Relaxed structures from a DFT study of randomly placed S atoms on Cu sites in Cu (Fm-3m); 12.0 per 100 lattice sites

They can include metastable forms, forms that only their symmetry keeps from distorting, and reference structures, such as a clean host or a free molecule. Many lattices were held, and may come from another functional. Learned potentials proposed many of the starting structures, and made any amorphous part.

A periodic cell (183 Cu and 25 S atoms), relaxed in PBEsol with the lattice free:
208
Lattice="3.6095 -9.0724 9.036 3.5702 -7.2311 -10.8008 12.6623 5.4757 0.0206" pbc="T T T"
Cu 3.637 -7.174 -10.757
Cu 16.057 -3.608 -9.106
Cu 5.34 -7.274 -8.989
Cu 10.817 -5.506 -8.96
Cu 9.003 -3.632 -8.964
Cu 12.57 -3.621 -8.873
Cu 14.341 -1.754 -8.886
S 7.201 -5.769 -8.79
S 4.994 -9.099 -7.556
Cu 3.493 -7.238 -7.226
Cu 12.629 -5.458 -7.159
Cu 5.361 -5.447 -7.217
Cu 16.129 -5.419 -7.22
S 10.636 -3.877 -7.199
Cu 7.163 -3.652 -7.2
Cu 14.402 0.077 -7.193
Cu 9.085 -9.116 -7.149
Cu 7.255 -7.378 -7.126
Cu 10.838 -7.296 -7.126
Cu 8.987 -5.541 -7.146
Cu 14.355 -3.592 -7.132
Cu 12.601 -1.724 -7.149
Cu 3.51 -5.473 -5.531
Cu 7.139 -1.9 -5.471
Cu 7.403 -9.154 -5.35
Cu 10.87 -9.073 -5.358
Cu 12.627 -7.219 -5.353
Cu 16.211 -7.139 -5.365
Cu 10.823 -5.44 -5.353
Cu 14.394 -5.386 -5.386
Cu 5.338 -3.665 -5.446
Cu 8.982 -3.65 -5.408
Cu 12.575 -3.585 -5.374
Cu 16.219 -3.582 -5.429
Cu 14.376 -1.785 -5.401
Cu 12.585 0.036 -5.376
Cu 9.122 -10.911 -5.344
Cu 9.089 -7.275 -5.32
Cu 7.2 -5.443 -5.345
Cu 10.81 -1.778 -5.341
S 5.683 -10.892 -5.163
S 5.96 -7.419 -5.241
Cu 3.558 -7.248 -3.688
S 4.804 -5.224 -3.684
Cu 3.383 -3.513 -3.661
Cu 5.259 -1.857 -3.75
Cu 9.028 -1.832 -3.66
Cu 9.089 -12.694 -3.562
Cu 10.896 -10.869 -3.551
Cu 9.169 -9.065 -3.567
Cu 5.373 -9.02 -3.61
Cu 12.644 -9.021 -3.56
Cu 10.863 -7.221 -3.566
Cu 14.428 -7.171 -3.581
Cu 9.018 -5.469 -3.592
Cu 12.592 -5.373 -3.597
Cu 16.241 -5.34 -3.615
Cu 7.185 -3.677 -3.642
Cu 10.797 -3.579 -3.562
Cu 14.426 -3.525 -3.646
Cu 12.586 -1.773 -3.58
Cu 10.825 0.034 -3.565
Cu 14.375 0.006 -3.584
Cu 12.606 1.845 -3.552
Cu 7.327 -10.879 -3.52
Cu 14.383 -10.771 -3.534
Cu 16.193 -8.936 -3.534
Cu 18.052 -7.145 -3.545
Cu 7.329 -7.282 -3.44
S 7.053 -1.655 -2.483
S 9.126 0.516 -1.858
Cu 5.383 -10.812 -1.757
Cu 9.091 -10.796 -1.81
Cu 10.888 -9.021 -1.752
Cu 14.411 -8.931 -1.787
S 18.26 -8.859 -1.837
Cu 5.364 -7.202 -1.79
Cu 12.617 -7.19 -1.77
Cu 16.224 -7.111 -1.794
Cu 10.854 -5.429 -1.761
Cu 3.511 -5.335 -1.782
S 14.367 -5.198 -1.84
S 9.015 -4.005 -1.786
Cu 1.701 -3.636 -1.754
Cu 16.239 -3.562 -1.845
Cu 12.622 -3.535 -1.782
Cu 3.578 -1.893 -1.756
Cu 10.806 -1.772 -1.783
Cu 14.414 -1.718 -1.816
Cu 12.621 0.018 -1.78
Cu 10.886 1.932 -1.797
Cu 9.059 -14.507 -1.716
Cu 10.844 -12.684 -1.724
Cu 7.254 -12.643 -1.748
Cu 12.615 -10.863 -1.704
Cu 16.152 -10.776 -1.689
S 7.165 -9.168 -1.73
Cu 9.088 -7.258 -1.744
Cu 7.188 -5.468 -1.723
Cu 5.397 -0.143 -1.696
Cu 12.639 3.65 -1.71
S 5.364 -3.691 -1.144
S 3.521 -7.305 -0.17
S 8.974 -12.402 -0.149
S 14.507 -10.45 0.036
Cu 12.625 -8.998 0.015
Cu 16.271 -8.896 0.041
Cu 7.221 -7.251 0.028
Cu 10.859 -7.232 0.037
Cu 14.449 -7.142 0.022
Cu 18.021 -7.147 0.035
Cu 12.637 -5.362 0.021
Cu 16.261 -5.373 0.047
Cu 10.845 -3.576 0.002
Cu 14.442 -3.555 0.036
Cu 1.794 -1.854 0.017
Cu 12.632 -1.764 0.014
Cu 3.607 -0.093 0.038
Cu 10.847 0.037 0.033
Cu 12.636 1.765 0.029
Cu 7.137 -14.516 0.072
Cu 7.168 -10.836 0.08
Cu 10.852 -10.846 0.056
Cu 5.369 -9.014 0.056
Cu 9.058 -9.022 0.057
Cu 5.412 -5.545 0.148
Cu 9.042 -5.473 0.076
Cu 3.507 -3.66 0.132
Cu 7.269 -3.645 0.134
Cu 7.224 -0.064 0.052
Cu 14.423 0.023 0.06
Cu 5.402 1.727 0.062
Cu 9 1.855 0.072
S 10.836 3.99 0.079
Cu 5.381 -1.835 0.157
S 9.097 -1.743 0.344
Cu 12.673 -7.149 1.75
Cu 7.186 -12.692 1.793
Cu 8.982 -10.864 1.846
Cu 12.604 -10.891 1.84
Cu 5.377 -10.817 1.797
Cu 10.825 -9.069 1.821
Cu 7.194 -9.029 1.832
Cu 9.027 -7.245 1.786
Cu 16.206 -7.167 1.817
Cu 10.857 -5.375 1.763
Cu 14.451 -5.348 1.832
Cu 1.755 -3.697 1.81
Cu 12.642 -3.553 1.777
Cu 16.246 -3.553 1.849
Cu 12.62 0.012 1.835
Cu 10.776 1.782 1.844
Cu 14.455 -8.98 1.856
Cu 5.441 -7.248 1.904
Cu 7.245 -5.474 1.866
Cu 3.607 -5.432 1.918
Cu 5.436 -3.67 1.916
Cu 9.049 -3.622 1.855
Cu 3.592 -1.915 1.907
Cu 7.247 -1.85 1.896
Cu 10.866 -1.795 1.88
Cu 14.437 -1.751 1.857
Cu 5.466 -0.096 1.856
Cu 9.039 0.014 1.885
Cu 8.996 -9.057 3.542
S 12.675 -8.91 3.504
Cu 10.842 -7.198 3.478
Cu 7.164 -10.846 3.564
Cu 5.41 -9.026 3.61
Cu 3.609 -7.225 3.637
Cu 14.42 -7.164 3.64
Cu 9.023 -5.443 3.56
Cu 16.225 -5.355 3.612
Cu 12.686 -5.338 3.552
Cu 10.867 -3.557 3.597
Cu 14.449 -3.537 3.575
Cu 12.644 -1.744 3.629
Cu 14.441 0.025 3.639
Cu 7.234 -7.266 3.657
S 17.811 -7.168 3.671
Cu 5.471 -5.472 3.664
Cu 3.662 -3.679 3.668
Cu 7.295 -3.674 3.654
Cu 9.074 -1.814 3.706
Cu 10.856 0.007 3.677
S 10.846 -5.401 5.008
Cu 10.885 -8.967 5.182
Cu 5.433 -7.241 5.449
Cu 12.61 -7.051 5.419
Cu 3.684 -5.456 5.447
Cu 7.288 -5.477 5.449
Cu 14.493 -5.374 5.396
Cu 14.512 -1.649 5.438
Cu 5.378 -10.843 5.492
Cu 7.154 -9.159 5.451
S 16.434 -3.696 5.541
Cu 9.07 -3.643 5.451
S 13.023 -3.331 5.548
Cu 10.848 -1.774 5.46
S 8.842 -7.625 5.56
Cu 12.72 -5.24 7.14
Cu 10.721 -7.335 7.183
Cu 3.707 -7.195 7.242
Cu 5.454 -9.074 7.33
Cu 7.245 -7.287 7.291
Cu 9.006 -5.435 7.318
Cu 14.536 -3.503 7.306
S 10.978 -5.5 8.619

A periodic cell (183 Cu and 25 S atoms), relaxed in PBEsol with the lattice free:
208
Lattice="3.5686 -7.2446 -10.8375 -10.9067 3.5937 -7.2725 7.2157 10.8015 -3.5432" pbc="T T T"
Cu -3.655 1.777 -19.85
Cu -1.88 3.584 -19.821
Cu -0.054 5.318 -19.805
Cu -5.542 -1.768 -18.086
Cu -3.72 -0.056 -18.092
Cu -1.968 1.744 -18.104
Cu -0.091 3.579 -18.071
Cu -3.685 3.586 -18.049
Cu 1.693 5.338 -18.02
Cu -1.881 5.352 -18.028
Cu 5.229 5.363 -17.985
Cu -0.093 7.155 -18.011
S -0.274 1.713 -16.597
Cu -3.75 -1.852 -16.319
Cu -7.318 -1.842 -16.319
Cu -1.953 -0.109 -16.307
Cu -5.528 -0.035 -16.317
Cu -3.75 1.758 -16.288
Cu -1.921 3.55 -16.258
Cu -0.136 5.431 -16.259
Cu -5.51 -3.665 -16.23
Cu 1.629 3.49 -16.177
Cu 5.32 3.606 -16.179
Cu -3.69 5.37 -16.246
Cu -1.918 7.198 -16.224
Cu 1.682 7.205 -16.244
Cu -0.08 8.958 -16.244
Cu 3.531 1.77 -16.138
S 3.295 5.252 -16.15
Cu -1.927 -1.888 -14.557
Cu -0.115 -3.761 -14.548
Cu -3.714 -3.636 -14.497
Cu -5.518 -1.862 -14.53
Cu 1.671 -1.917 -14.506
Cu -7.263 -0.06 -14.527
Cu -3.731 -0.091 -14.532
Cu -0.139 -0.069 -14.531
Cu -5.496 1.724 -14.51
Cu -1.951 1.691 -14.531
Cu -3.727 3.547 -14.491
S -0.152 3.916 -14.455
Cu -5.471 5.389 -14.471
Cu -0.15 7.239 -14.459
Cu 3.569 7.165 -14.52
Cu 1.723 8.945 -14.454
Cu 7.159 3.655 -14.366
Cu -1.949 5.398 -14.447
Cu 5.376 5.418 -14.395
Cu 1.683 5.467 -14.379
Cu -3.704 7.164 -14.431
Cu -1.912 9.001 -14.41
Cu 3.629 -0.043 -14.307
Cu 5.424 1.852 -14.346
Cu 3.576 3.666 -14.334
S 2.072 1.757 -14.233
Cu -1.923 -0.06 -12.76
Cu -3.731 1.723 -12.767
Cu -0.132 1.811 -12.793
Cu -0.093 -5.436 -12.671
Cu 1.709 -3.688 -12.66
Cu -1.852 -3.604 -12.739
Cu -3.717 -1.834 -12.728
Cu -5.514 -0.067 -12.728
Cu -8.997 -0.036 -12.743
Cu -7.284 1.729 -12.694
Cu -1.942 3.508 -12.692
Cu -5.505 3.553 -12.712
Cu -3.723 5.344 -12.684
Cu -1.942 7.186 -12.658
Cu 5.335 7.223 -12.686
S 3.734 -1.799 -12.624
S 0.237 -1.721 -12.632
Cu 5.514 0.046 -12.586
Cu 1.71 0.064 -12.623
Cu 7.216 1.808 -12.561
Cu 5.36 3.656 -12.553
Cu -0.132 5.351 -12.63
Cu 3.49 5.452 -12.59
Cu 7.137 5.508 -12.56
Cu -5.479 7.146 -12.632
Cu -3.683 8.934 -12.574
Cu 3.51 8.915 -12.627
Cu -0.113 8.964 -12.626
Cu -1.865 10.751 -12.59
Cu 3.716 1.848 -12.547
Cu 1.747 3.613 -12.538
S 8.704 3.812 -12.452
S 1.71 7.111 -12.256
Cu -5.55 1.735 -10.972
Cu -1.911 1.693 -11.004
Cu -2.004 5.334 -10.95
Cu 1.741 -5.384 -10.876
Cu -0.077 -3.61 -10.908
Cu 3.56 -3.612 -10.87
Cu -1.948 -1.85 -10.913
Cu -7.265 -0.08 -10.876
Cu -3.714 -0.096 -10.94
Cu -0.152 -0.081 -10.9
Cu -9.101 1.728 -10.901
Cu -7.284 3.521 -10.889
Cu -3.73 3.54 -10.942
Cu -0.118 3.495 -10.857
Cu -5.469 5.341 -10.854
Cu 1.773 -1.816 -10.797
Cu 5.44 -1.81 -10.804
Cu 3.671 -0.07 -10.825
S 2.153 1.665 -10.823
Cu 5.438 1.783 -10.753
S 5.121 5.235 -10.781
Cu 9.054 5.397 -10.753
Cu -3.705 7.142 -10.821
Cu -0.186 7.159 -10.838
Cu 3.623 7.175 -10.755
Cu -1.889 8.968 -10.817
Cu 1.676 8.997 -10.791
Cu -0.087 10.735 -10.807
Cu -3.651 10.778 -10.758
Cu -1.897 12.515 -10.831
Cu 3.466 3.641 -10.66
Cu 7.202 3.56 -10.729
Cu 1.632 5.342 -10.676
Cu -5.454 8.927 -10.743
S -3.869 1.739 -9.348
S -0.454 5.323 -9.246
Cu 1.845 -3.598 -9.103
Cu -0.052 -1.82 -9.079
Cu -5.501 -0.081 -9.093
Cu -1.916 -0.141 -9.095
Cu 1.725 0.01 -9.091
Cu -7.34 1.708 -9.117
S -0.433 1.685 -9.11
Cu -9.208 3.483 -9.138
Cu -5.469 3.54 -9.105
Cu -1.997 3.528 -9.114
Cu 3.627 -1.83 -9.045
Cu 5.418 -0.018 -9.007
Cu 5.423 3.582 -8.951
Cu -7.274 5.342 -9.022
Cu 7.211 5.328 -8.973
Cu -3.737 5.359 -9.044
Cu -5.485 7.15 -9.03
Cu -1.929 7.2 -9.038
Cu 3.508 8.929 -8.992
Cu -3.674 8.96 -9.027
Cu -0.11 8.964 -8.988
Cu -1.858 10.76 -9.009
Cu 1.656 10.78 -8.98
Cu -0.115 12.56 -8.975
Cu 3.616 1.831 -8.936
Cu 3.591 5.448 -8.861
Cu 5.391 7.232 -8.927
Cu 1.713 3.697 -8.842
S 1.764 7.364 -8.631
S 7.345 7.163 -7.541
S 0.162 -3.454 -7.413
S -7.13 3.394 -7.411
Cu -1.867 -1.835 -7.258
Cu 1.856 -1.789 -7.274
Cu -3.693 -0.151 -7.264
Cu -5.503 1.698 -7.275
Cu -1.864 5.281 -7.329
Cu -5.486 5.355 -7.254
Cu -3.702 7.14 -7.279
Cu -0.057 -0.003 -7.249
S 3.349 0.144 -7.215
Cu -1.788 1.784 -7.243
S -10.574 3.601 -7.228
Cu -3.646 3.572 -7.239
Cu -1.877 8.994 -7.204
Cu -0.097 10.753 -7.171
Cu 3.448 10.957 -7.245
Cu 1.809 1.829 -7.14
Cu 3.661 3.645 -7.139
Cu 5.449 5.403 -7.118
Cu -0.06 7.245 -7.119
Cu 1.724 9.082 -7.065
S 5.02 9.325 -7.131
Cu 1.921 5.528 -7.045
Cu 3.706 7.276 -7.017
S 0.369 3.575 -6.815
S -3.611 1.695 -5.826
S -1.738 6.707 -5.568
Cu 0.03 -1.779 -5.508
Cu -1.806 -0.03 -5.456
Cu -3.708 5.312 -5.482
Cu 1.773 -0.058 -5.404
Cu 3.669 1.8 -5.361
Cu -5.52 3.557 -5.446
Cu -1.782 3.553 -5.413
Cu 7.143 8.866 -5.449
Cu 5.374 10.87 -5.37
Cu 0.001 1.766 -5.343
Cu 0.127 5.423 -5.296
Cu 3.679 5.419 -5.295
Cu 1.842 7.295 -5.251
Cu 3.567 9.138 -5.263
Cu 1.947 3.666 -5.213
S 5.486 7.027 -5.029
Cu -0.057 -0.056 -3.65
Cu -1.769 1.844 -3.581
S 1.945 1.692 -3.515
Cu 3.688 3.597 -3.519
Cu -0.019 3.657 -3.517
Cu 1.918 5.478 -3.509
Cu 3.691 7.298 -3.522
Cu 5.474 9.135 -3.486
Cu -0.01 1.792 -1.79
Cu 1.868 3.608 -1.763

A periodic cell (183 Cu and 25 S atoms), relaxed in PBEsol with the lattice free:
208
Lattice="0.0239 7.1557 10.773 0.028 -10.9191 7.3058 14.435 -0.0113 0.0395" pbc="T T T"
S 7.132 -1.693 1.606
S 10.912 -1.622 1.631
Cu 0.029 -1.729 1.657
Cu 3.607 -1.818 1.783
Cu 1.827 -0.058 1.808
Cu 5.428 -0.068 1.823
Cu 12.642 -0.008 1.822
Cu 9.012 -0.037 1.861
S 14.28 -3.344 3.266
Cu 3.678 -3.594 3.554
Cu 1.803 -1.86 3.579
Cu 5.462 -1.835 3.615
Cu 3.616 -0.099 3.605
Cu 14.44 -0.032 3.607
Cu 1.826 1.706 3.646
Cu 7.202 -3.698 3.694
Cu 10.831 -3.711 3.726
Cu 9.022 -1.911 3.696
Cu 12.578 -1.839 3.661
Cu 7.251 -0.067 3.658
Cu 10.82 -0.089 3.657
Cu 5.436 1.693 3.679
Cu 9.038 1.726 3.654
Cu 12.628 1.703 3.674
Cu 8.938 -5.564 3.796
Cu 3.696 -5.492 5.424
S 0.658 -5.404 5.398
Cu 12.638 -3.751 5.431
Cu 2.022 -3.615 5.412
Cu 5.342 -3.644 5.353
Cu 7.231 -1.878 5.439
Cu 3.653 -1.834 5.393
Cu 1.829 -0.077 5.366
Cu 5.447 -0.061 5.412
Cu 8.999 -0.091 5.408
Cu 12.669 -0.088 5.441
Cu 3.637 1.724 5.424
Cu 7.231 1.745 5.422
Cu 10.829 1.715 5.419
Cu 14.443 1.768 5.426
Cu 9.044 3.517 5.439
Cu 12.662 3.548 5.429
Cu 5.42 3.562 5.396
Cu 1.905 -7.314 5.493
Cu 5.447 -7.308 5.508
Cu 7.161 -5.518 5.521
Cu 9.013 -3.707 5.532
Cu 10.826 -1.916 5.458
Cu 1.829 3.516 5.462
Cu 8.97 -7.312 5.56
Cu 12.525 -7.343 5.557
Cu 10.739 -5.528 5.563
S 0.056 -1.655 5.779
S 6.798 -3.638 7.128
S 3.688 3.983 7.097
Cu 0.064 -3.751 7.222
Cu 10.851 -3.715 7.248
Cu 9.026 -1.885 7.221
Cu 5.4 -1.82 7.222
Cu 3.725 -0.084 7.202
Cu 7.241 -0.065 7.221
Cu 5.493 1.721 7.225
Cu 9.011 1.737 7.19
Cu 12.604 1.77 7.178
Cu 7.241 3.537 7.172
Cu 10.812 3.554 7.181
Cu 14.429 3.574 7.229
Cu 5.453 -9.155 7.298
Cu 12.581 -9.168 7.35
Cu 1.879 -9.092 7.327
Cu 3.666 -7.295 7.305
Cu 7.2 -7.341 7.348
Cu 1.955 -5.462 7.283
Cu 5.344 -5.505 7.29
Cu 8.987 -5.535 7.3
Cu 12.587 -5.469 7.287
Cu 3.641 -3.681 7.297
Cu 12.698 -1.983 7.274
Cu 1.873 -1.925 7.251
S 10.903 -0.061 7.272
Cu 0.078 0.043 7.347
S 2.025 1.443 7.332
Cu 9.015 -9.132 7.351
Cu 10.758 -7.352 7.354
S 13.945 -7.314 7.407
Cu 1.874 3.489 8.929
Cu 7.245 5.359 8.93
Cu 10.793 5.386 8.925
Cu 9.054 -3.66 9.017
Cu 7.245 -1.853 9.04
Cu 10.858 -1.92 8.961
Cu 8.995 -0.06 9.018
Cu 5.521 -0.044 9.032
Cu 7.272 1.762 9.021
Cu 10.739 1.756 9.03
Cu 5.502 3.525 9.001
Cu 9.031 3.575 8.957
Cu 12.508 3.626 8.986
Cu 3.696 5.342 8.993
Cu 14.434 5.369 8.957
Cu 3.727 -9.265 9.123
Cu 0.068 -5.552 9.061
Cu 3.593 -5.472 9.133
Cu 1.78 -3.698 9.067
Cu 5.479 -3.702 9.097
Cu 12.742 -3.724 9.068
Cu 0.03 -1.876 9.078
Cu 1.895 -0.12 9.086
Cu 12.584 -0.13 9.067
Cu 3.717 1.717 9.066
S 13.951 1.805 9.093
Cu 7.265 -9.174 9.171
Cu 10.819 -9.164 9.169
Cu 14.448 -9.187 9.157
S 1.981 -7.686 9.155
S 5.428 -7.551 9.166
Cu 9.057 -7.405 9.166
S 3.561 -1.859 9.155
Cu 12.644 -7.42 9.271
S 11.079 -5.557 9.254
S 7.683 -5.492 9.323
Cu 14.456 3.569 10.7
Cu 1.837 5.306 10.69
Cu 5.441 5.323 10.733
Cu 9.023 5.415 10.694
Cu 12.652 5.41 10.665
Cu 5.467 -5.544 10.844
S 9.331 -2.032 10.764
Cu 3.737 -0.075 10.846
Cu 7.256 -0.065 10.84
Cu 14.425 0.019 10.797
Cu 9.021 1.743 10.817
Cu 1.909 1.788 10.8
Cu 5.487 1.76 10.816
Cu 12.485 1.788 10.846
Cu 3.661 3.555 10.778
Cu 7.29 3.554 10.796
Cu 10.733 3.598 10.803
Cu 3.677 7.098 10.785
Cu 0.086 -7.365 10.95
Cu 3.647 -7.413 10.927
Cu 10.902 -3.82 10.874
Cu 7.265 -3.718 10.892
Cu 14.457 -3.689 10.933
Cu 3.702 -3.635 10.86
Cu 5.513 -1.886 10.865
Cu 1.827 -1.819 10.916
Cu 10.76 -0.058 10.857
Cu 7.271 -7.382 10.976
Cu 10.87 -7.412 10.991
Cu 12.729 -5.577 10.977
S 1.812 -5.237 11.009
Cu 9.115 -5.607 11.064
S 12.786 -1.917 11.111
S 1.462 0.271 12.53
Cu 1.862 3.595 12.512
Cu 12.562 3.667 12.467
Cu 3.659 -5.485 12.562
Cu 5.478 -3.72 12.628
Cu 5.507 -0.101 12.612
Cu 12.593 -0.071 12.634
Cu 7.235 1.674 12.633
Cu 3.716 1.755 12.569
Cu 5.467 3.532 12.588
Cu 0.048 -5.548 12.726
Cu 7.247 -5.545 12.713
Cu 12.695 -3.764 12.731
Cu 9.051 -3.75 12.722
Cu 1.873 -3.633 12.693
Cu 3.683 -1.895 12.681
Cu 7.246 -1.928 12.667
Cu 10.846 -1.91 12.695
Cu 0.08 -1.844 12.744
Cu 9.013 -0.13 12.672
Cu 10.852 1.693 12.652
Cu 14.28 1.888 12.665
Cu 10.891 -5.572 12.754
S 9.076 3.157 12.906
Cu 1.93 1.819 14.288
Cu 3.69 -3.726 14.432
S 10.861 -3.574 14.409
Cu 5.464 1.696 14.394
Cu 9.013 -5.569 14.465
Cu 1.831 -5.513 14.499
Cu 5.512 -5.491 14.474
Cu 12.691 -5.549 14.513
Cu 0.066 -3.694 14.462
Cu 7.234 -3.718 14.459
Cu 5.492 -1.976 14.477
Cu 1.85 -1.907 14.491
Cu 8.988 -1.897 14.494
Cu 12.701 -1.903 14.524
S 3.859 -0.253 14.458
Cu 7.245 -0.156 14.473
Cu 10.758 -0.18 14.488
Cu 14.446 -0.029 14.553
S 12.391 1.419 14.59
Cu 5.487 -3.749 16.273
Cu 9.02 -3.731 16.259
Cu 12.674 -3.706 16.281
Cu 3.697 -1.961 16.314
Cu 7.251 -1.952 16.303
Cu 10.793 -1.95 16.311
Cu 14.466 -1.881 16.312
S 1.874 -3.673 16.473
Cu 0.052 -3.741 18.045
Cu 7.274 -3.729 18.059
Cu 10.841 -3.723 18.055
